| crystal | symmetry | system | method | average outward breathing displacement of the defect's nearest neighbours [Å] | maximum host-atom displacement [Å] |
|---|---|---|---|---|---|
| barium titanium iron oxide (Ba3TiFe2O9) | #164 | neutral vacancy on the iron sublattice, 30-atom cell | DFT-r2SCAN | 0.225 | 0.277 |
| La2IrAu3Al4 intermetallic | #115 | neutral iridium antisite on the lanthanum site, 30-atom cell | DFT-r2SCAN | -0.017 | 0.208 |
| niobium molybdenum aluminum carbide (NbMoAlC) | #186 | neutral aluminum antisite on the niobium site, 32-atom cell | DFT-r2SCAN | -0.051 | 0.051 |
| TiTa intermetallic | #123 | neutral titanium antisite on the tantalum site (8-fold site), 32-atom cell | DFT-r2SCAN | 0.000 | 0.191 |
| scandium indium aluminum nitride (ScIn6AlN8) | #12 | neutral vacancy on the indium sublattice (site 2 of 3), 32-atom cell | DFT-r2SCAN | 0.123 | 0.131 |
| strontium calcium yttrium selenide (SrCa2YSe4) | #10 | neutral yttrium antisite on the calcium site (site 1 of 2), 32-atom cell | DFT-r2SCAN | -0.037 | 0.056 |
| half-Heusler PdTiGe | - | neutral titanium antisite on the germanium site, 24-atom cell | DFT-r2SCAN | -0.073 | 0.073 |
| lithium copper titanium sulfide (Li2Cu2TiS4) | #121 | neutral vacancy on the sulfur sublattice, 36-atom cell | DFT-r2SCAN | -0.080 | 1.142 |
| magnesium cadmium zinc selenide (MgCd2Zn2Se5) | #160 | neutral vacancy on the selenium sublattice (next to 1 Cd and 3 Mg), 40-atom cell | DFT-r2SCAN | -0.287 | 0.960 |
| barium yttrium antimonide (Ba3YSb3) | #15 | neutral vacancy on the antimony sublattice (next to 6 Ba and 1 Y), 28-atom cell | DFT-r2SCAN | 0.000 | 0.197 |
| potassium titanium niobium oxide (K2TiNbO6) | #99 | neutral vacancy on the potassium sublattice (site 1 of 2), 30-atom cell | DFT-r2SCAN | 0.018 | 0.104 |
| Al5InP2As4 | #1 | neutral aluminum antisite on the arsenic site (site 1 of 4), 24-atom cell | DFT-r2SCAN | 0.098 | 0.140 |
| Rb3VCO8 | Cm | neutral O vacancy (site 4 of 6), 26-atom cell | DFT-HSE06 | -0.226 | 0.400 |
| NiCoY2B2N2 | #115 | neutral vacancy on the yttrium sublattice, 32-atom cell | DFT-r2SCAN | 0.094 | 0.134 |
| scandium cobalt arsenide (Sc5Co2As) | #69 | neutral arsenic antisite on the cobalt site, 32-atom cell | DFT-r2SCAN | 0.090 | 0.321 |
| rhombohedral caesium lead fluoride | - | neutral vacancy on the lead sublattice, 30-atom cell | DFT-r2SCAN | 0.379 | 0.853 |